When tin replacing magnesium (next to 2 Au, 4 Mg and 6 Pt) in Mg₆Pt₅Au (space group P2/m) (on 1 of 12 sublattice sites) is calculated with r²SCAN, the density of states within about 0.4 eV of the Fermi level is 0.261 states/eV per atom. When UB2 (space group P6/mmm) is calculated with AM05+U, the density of states within about 0.4 eV of the Fermi level is 0.780 states/eV per atom. When a neutral zirconium-on-antimony antisite defect in ZrPd₉Sb₂ (space group P4/mmm) (24-atom supercell) is calculated with rVV10, the density of states within about 0.4 eV of the Fermi level is 0.394 states/eV per atom. We ran GGA-PBEsol on Sc substituting for Hf in HfTiP (space group P31m) (1 in 9) and found that its density of states within about 0.4 eV of the Fermi level is 0.754 states/eV per atom. We ran HSE on indium replacing copper in infinite-layer SrCuO₂ (on 1 of 8 sublattice sites) (remark: doubtful: the cells may be in different spin or electronic states, so their differences needn't come from the stated change) and found that its density of states within about 0.4 eV of the Fermi level is 0.131 states/eV per atom. When oxygen replacing nitrogen in Mg₃AuN (space group Pm3̄m) (on 1 of 8 sublattice sites) is calculated with LDA, the density of states within about 0.4 eV of the Fermi level is 0.304 states/eV per atom. When copper replacing gold in Ti₃Co₂Au₃ (space group P6̄2m) (on 1 of 9 sublattice sites) is calculated with BEEF-vdW, the density of states within about 0.4 eV of the Fermi level is 0.757 states/eV per atom. We ran rVV10 on W2V2S5Se3 (space group P3m1) and found that its density of states within about 0.4 eV of the Fermi level is 0.247 states/eV per atom, its spin polarisation near the Fermi level is -36.94 % and its largest spin moment on one atom is 0.830 μB. When a neutral cobalt-on-niobium antisite defect in NbRhCoGa (space group I4̄m2) (32-atom supercell) is calculated with r²SCAN, the density of states within about 0.4 eV of the Fermi level is 0.530 states/eV per atom. We ran optB88-vdW on the neutral zinc self-interstitial in La₂Pd₃ZnGe₄ (space group P4̄m2) (30-atom supercell) and found that its density of states within about 0.4 eV of the Fermi level is 0.384 states/eV per atom. When Pd substituting for Mo in β-MoB2 (space group R-3m) (12.5% Pd) is calculated with HISS, the density of states within about 0.4 eV of the Fermi level is 0.257 states/eV per atom. We ran HSE on a neutral Pt vacancy (8-fold site) in Ca2Pt3AlGe4 (space group P-4m2) (30-atom cell) and found that its density of states within about 0.4 eV of the Fermi level is 0.323 states/eV per atom. We ran HSE on gallium replacing aluminum (site 2 of 2) in TaCo₄Al₃ (space group I4/mmm) (on 1 of 12 sublattice sites) and found that its density of states within about 0.4 eV of the Fermi level is 0.269 states/eV per atom, its spin polarisation near the Fermi level is -18.09 %, its net spin moment of the cell is 10.46 μB and its largest spin moment on one atom is 1.038 μB. When sulfur replacing phosphorus in YCo₂SiP (space group I4mm) (on 1 of 5 sublattice sites) is calculated with optB86b-vdW, the density of states within about 0.4 eV of the Fermi level is 0.649 states/eV per atom, the spin polarisation near the Fermi level is 12.27 %, the net spin moment of the cell is 3.619 μB and the largest spin moment on one atom is 0.403 μB. When a neutral silver monovacancy (site 1 of 3) in SrAg₆Zn₆ (space group C2/m) (26-atom supercell) is calculated with GGA-PBEsol, the density of states within about 0.4 eV of the Fermi level is 0.351 states/eV per atom. When Y2ScRh3 (space group P4/mmm) is calculated with r²SCAN, the density of states within about 0.4 eV of the Fermi level is 0.445 states/eV per atom. When Ta₂Re₃W₂ (space group Cm) is calculated with GGA-PBEsol, the density of states within about 0.4 eV of the Fermi level is 0.603 states/eV per atom and the energy of mixing from Ta2W5 and Ta2Re5 in the C2/m structure is -44.67 meV/atom. When TiMo₇ (space group P2/m) is calculated with HSE, the density of states within about 0.4 eV of the Fermi level is 0.451 states/eV per atom. When a neutral Pt vacancy in Ru3PtPd2Si3 (space group Pm) (36-atom cell) is calculated with HISS, the density of states within about 0.4 eV of the Fermi level is 0.409 states/eV per atom. We ran HSE on Sc₃Ag₃InSe₈ (space group R3̄m) and found that its density of states within about 0.4 eV of the Fermi level is 0.345 states/eV per atom. When gold replacing niobium (11-fold site) in Nb₅Si₃ (space group I4/mcm) (10% Au doping) is calculated with r²SCAN, the density of states within about 0.4 eV of the Fermi level is 0.419 states/eV per atom. We ran BEEF-vdW on W substituting for Hf (3-fold site) in Sc2Hf3N4 (space group P-3m1) (1 in 12) and found that its density of states within about 0.4 eV of the Fermi level is 0.284 states/eV per atom. When MgScTiS₄ (space group Imma) is calculated with r²SCAN, the density of states within about 0.4 eV of the Fermi level is 0.251 states/eV per atom, the spin polarisation near the Fermi level is 93.71 % and the largest spin moment on one atom is 0.840 μB. We ran LDA on lutetium replacing scandium in CaScZn₄ (space group F4̄3m) (on 1 of 4 sublattice sites) and found that its density of states within about 0.4 eV of the Fermi level is 0.563 states/eV per atom.